Computed values

Compound; Space group; Theory; Remark; Result
PdAu₃; I4/mmm; r²SCAN; -; "crystal density 17.21 g/cm^3; signed distance to the hull of all other phases (positive above) -1 meV/atom; cohesive energy per atom 3.68 eV atom⁻¹; N(EF) 0.30 per eV per atom"
DyTm₂Ru₂GaGe₂; Cmcm; r²SCAN; -; E_f -0.76 eV atom⁻¹
PbSnTe2; R-3m; r2SCAN+rVV10; -; computed smallest valence-to-conduction band separation at the same k-point 0.52 eV
ScNi4As2; P42/mnm; r²SCAN; -; "crystal density 7.74 g/cm^3; signed distance to the hull of all other phases (positive above) -19 meV/atom; cohesive energy per atom 4.66 eV atom⁻¹; N(EF) 0.63 per eV per atom"
NiAlGe; F4̄3m; PBEsol; -; "crystal density 6.04 g/cm^3; signed distance to the hull of all other phases (positive above) -5 meV/atom; N(EF) 0.34 per eV per atom"
Mg8Ni7RuRh8In8; F-43m; r²SCAN; -; computed band gap 0.00 eV
Na4P2Se6; P-1; HSE06; -; "computed smallest valence-to-conduction band separation at the same k-point 2.86 eV; computed electronic band gap Eg with SOC included 2.72 eV"
Fe₂Co₄Pt₉Al; P4/mmm; r²SCAN; the magnetic order is undecided; "maximum local magnetic moment 3.43 μ_B; magnitude of the spin polarisation of the Fermi-level density of states 45 %"
Cu₃Te₄; P4̄2m; r2SCAN+rVV10; -; "crystal density 6.71 g/cm^3; signed distance to the hull of all other phases (positive above) 78 meV/atom; cohesive energy per atom 3.18 eV atom⁻¹; N(EF) 0.38 per eV per atom"
SrCaSn₂O₆; Pmc2₁; HSE06; -; computed smallest valence-to-conduction band separation at the same k-point 4.00 eV
CaMg₁₅Ge₁₆AsN₃₁; P1; r²SCAN; -; "crystal density 4.44 g/cm^3; signed distance to the hull of all other phases (positive above) 59 meV/atom; cohesive energy per atom 4.44 eV atom⁻¹"
Hf₆N₂Po; C222₁; PBEsol; -; volume per atom 17.6 A^3/atom